Simulation summary

When Y2CdSe4 (P3m1) (at 1 GPa) is calculated with PBE, the hole conductivity effective mass (directional harmonic mean) is 1.675 m_e.